{"compound": "low-density amorphous structure of InGaZnO₄ at 5.53 grams per cubic centimetre", "system": "O atom (bonded to 2 Ga and 1 Zn; 2.88 Å from the defect) at an O vacancy holding one H (charge -1; as H on metal; the missing O was bonded to 4 In; nearest metals In at 1.9 Å, In at 2.0 Å, In at 2.5 Å, In at 2.7 Å and Ga at 3.6 Å)", "method": "HSE06 on r2SCAN geometries", "remark": "such values missed their lab check; a learned potential made the glass; metals trap two of the electrons, and in HSE06 such forms are almost never as stable as charge +1; includes a lasting rearrangement of the glass", "¹⁷O C_Q [MHz]": 5.99}